First-principles data

platinum germanide (PtGe<sub>2</sub>) [Pnnm, no. 58], +1% biaxial strain in the (001) plane
functional: PET-MAD-S 1.6 (machine-learned potential)
E<sub>strain</sub>: 2.022 meV atom⁻¹
mean in-plane stress (negative in compression): 1.810 GPa

AuIn2Sn2Sb [R3m], +1.2% biaxial strain in the (0001) plane
functional: PET-MAD-S 1.6 (machine-learned potential)
E<sub>strain</sub>: 1.512 meV atom⁻¹
mean in-plane stress (negative in compression): 0.705 GPa

m-ZrO<sub>2</sub>, -0.5% biaxial strain in the (010) plane
functional: rigid-ion Morse (force field)
E<sub>strain</sub>: 0.419 meV atom⁻¹
mean in-plane stress (negative in compression): -1.219 GPa

WMoS<sub>2</sub>Te<sub>2</sub> [P-6m2, no. 187], -1% uniaxial strain along [0001]
functional: PBE+D3(BJ)
E<sub>strain</sub>: 0.546 meV atom⁻¹
axial stress under uniaxial loading (tensile positive): -0.762 GPa

La2NP [R-3m], +1% biaxial strain in the (0001) plane
functional: DFT (r2SCAN)
E<sub>strain</sub>: 2.436 meV atom⁻¹
mean in-plane stress (negative in compression): 1.715 GPa

intermetallic Fe<sub>2</sub>Co<sub>3</sub>Pt<sub>3</sub> [P-4m2, no. 115], -2.4% uniaxial strain along [001]
functional: MACE-MPA-0 (machine-learned potential)
E<sub>strain</sub>: 4.207 meV atom⁻¹
axial stress under uniaxial loading (tensile positive): -4.136 GPa

titanium silicide (TiSi) [Cmmm, no. 65], +4.5% biaxial strain in the (010) plane, other dimensions held
functional: PET-OMat-S (machine-learned potential)
E<sub>strain</sub>: 54.53 meV atom⁻¹
mean in-plane stress (negative in compression): 11.84 GPa

2H-SnS<sub>2</sub> [P-3m1, no. 164], -1% biaxial strain in the (0001) plane
functional: PBE+D3(BJ)
E<sub>strain</sub>: 2.224 meV atom⁻¹
mean in-plane stress (negative in compression): -1.517 GPa